Simulation summary

In2Ga4TeS3Se2 (Cm, monoclinic) was studied in HISS, where its calculated band-gap energy equals 2.30 eV.

HfZrPtSe6 (Cm, monoclinic) was studied in r²SCAN+SOC, where its calculated band-gap energy equals 0.74 eV.

TiTaW2Si2 (Fmm2, orthorhombic) was studied in AM05, where its calculated band-gap energy equals 0.00 eV.

Within r²SCAN+D3(BJ), NaLi2N9 (C2/m, monoclinic) is found to have an electron effective mass m* of 1.34 m0.

K2BaW2O8 (R-3m) was studied in HISS, where its calculated band-gap energy equals 7.32 eV.

Cu2MnGeSe4 (I-42m, tetragonal) was studied in SCAN, where its maximum spin magnetic moment on a single atom equals 4.357 μ_B.

Within DFT-PBEsol, Na3LiH4S4 (P1, triclinic) (constrained to the Na3LiH4Se4 lattice) is found to have a calculated lowest direct band-gap energy E_dir of 3.038 eV.

RbKAuBi (P21/m, monoclinic) was studied in r²SCAN+D4 (remark: doubtful), where its average high-frequency dielectric constant equals 7.608 and its zero-frequency electronic refractive index (directional average) equals 2.758.

Within DFT-PBEsol, Mg4IrPdIn2 (P-6m2, hexagonal) (constrained to the Mg4IrNiIn2 lattice) is found to have a calculated band-gap energy of 0.00 eV.

Rb3La3S3Te2Se (Cm, monoclinic) was studied in r²SCAN+SOC, where its calculated band-gap energy equals 2.12 eV.

Ti3W2Ru (P4/mmm, tetragonal) was studied in DFT-r2SCAN, where its DOS near EF (about ±0.2 eV) equals 1.066 states/eV per atom, its isotropically averaged Drude plasma energy equals 6.492 eV, its basal-plane Drude plasma energy ħω_p equals 7.199 eV, its c-axis Drude plasma frequency equals 4.771 eV, its mean ρ0 × λ over crystal directions equals 6.077 10⁻¹⁶ Ω m² and its in-plane ρ0 × λ (⊥ c) equals 4.858 10⁻¹⁶ Ω m².

Be2Mg2Se3Te (R3m, rhombohedral) (uniaxial strain ∥ [1-100]: -2%) was studied in DFT-HSE06, where its calculated band-gap energy equals 1.80 eV.

Mg2ZnO3 (Immm, orthorhombic) (pressurized to 2 GPa) was studied in DFT-HSE06, where its calculated lowest direct band-gap energy E_dir equals 5.466 eV.

D03 Fe3Ge (+3% biaxial strain parallel to (110)) was studied in DFT-r2SCAN, where its softest optical mode frequency at q = 0 (negative if unstable) equals 160.9 cm^-1.

W2TiSi2C5 (R3m, rhombohedral) (uniaxial strain ∥ [0001]: +3%) was studied in DFT-r2SCAN (remark: without LO-TO splitting), where its ω_max(Γ) equals 769 cm^-1.

Within DFT-r2SCAN, Rb2AuBr (R-3m, rhombohedral) (constrained to the Rb2AuCl lattice) is found to have a mean distance to the closest neighbouring atom of 3.387 angstrom and a mean distance d_avg of the 6 nearest atoms from the Br site of 3.381 angstrom.